{"formula": "titanium platinum nickel silicide (Ti2PtNiSi2)", "sg": "R3m", "xc": "r2SCAN meta-GGA", "bulk modulus [GPa]": 173}
{"formula": "scandium gold mercury carbide (Sc4AuHgC2)", "sg": "P-6m2", "xc": "PET-OMAD-S (machine-learned potential)", "bulk modulus [GPa]": 90}
{"formula": "Ba2ZrPdO6", "sg": "Fm-3m", "xc": "MACE-MPA-0 (machine-learned potential)", "bulk modulus [GPa]": 134}
{"formula": "MnAu5Al intermetallic", "sg": "P4/mmm", "xc": "r2SCAN meta-GGA", "bulk modulus [GPa]": 129}
{"formula": "ordered Mg0.5Zn0.5Se0.75Te0.25", "sg": "P3m1", "case": "fixed Cd2Zn2Se3Te cell", "xc": "DFT (PBEsol)", "bulk modulus [GPa]": 44}
{"formula": "NiCd8", "sg": "I4/mmm", "xc": "MACE-MPA-0 (machine-learned potential)", "bulk modulus [GPa]": 54}
{"formula": "V3Mo2 intermetallic", "sg": "R-3m", "xc": "PET-OMat-S (machine-learned potential)", "bulk modulus [GPa]": 206}
{"formula": "NiHgF6", "sg": "R-3", "xc": "SevenNet-l3i5+D3(BJ) (machine-learned potential)", "bulk modulus [GPa]": 33}
{"formula": "copper mercury thallium selenide (CuHg2TlSe4)", "sg": "Cm", "xc": "PET-OMAD-S (machine-learned potential)", "bulk modulus [GPa]": 51}
{"formula": "FeCoPd6", "sg": "P4/mmm", "xc": "DFT (PBEsol)", "bulk modulus [GPa]": 201}
{"formula": "Ti3W5 intermetallic", "sg": "Im-3m", "xc": "HSE06 hybrid DFT", "bulk modulus [GPa]": 235}
{"formula": "magnesium titanium nitride (MgTi4N5)", "sg": "Immm", "xc": "r2SCAN meta-GGA", "bulk modulus [GPa]": 268}